First-principles data

GGA-PBE gives C$_{3}$Si$_{2}$Ti (#156) (+2% uniaxial strain along [0001]) an average lateral strain of -0.345 %.

r²SCAN gives Ge$_{3}$Sn (#10) a computed band-gap energy of 0.0 eV.

Tersoff (force field) gives Ge3Si (P-3m1) (-0.8% uniaxial strain along [0001]) a ΔE vs. the undeformed cell of 0.704 meV/atom and a uniaxial stress (+ tensile, − compressive) of -1.286 GPa.

GGA-PBE gives CrPtAs (P-62m) (on the lattice of CrNiAs) an avg. NN distance r$_{NN}$ of 2.392 Å and an average nearest-neighbor distance at the 4-coordinate Pt site of 2.381 Å.

GGA-PBE gives NaCl-type AsSn (remark: doubtful) a density of states within about 0.2 eV of the Fermi energy of 0.346 states/eV per atom.

PBE+D3(BJ) gives AsPN2Br4 (No. 8) a volume per atom of 28 Å³/atom.

LDA gives zinc-blende ZnS (F-43m) (remark: doubtful: it includes the strain energy of another functional's geometry) a ΔE$_{f}$ of -0.9 eV per atom. When ZnS (F-43m) is measured, the formation enthalpy is -206 kJ/mol (zincblende, 298.15 K).

PBE+U gives NaLaTi$_{2}$O$_{6}$ (sodium lanthanum titanium oxide) (#123) (remark: doubtful) a m$_{h}$* (harmonic average over directions) of 1.504 m₀.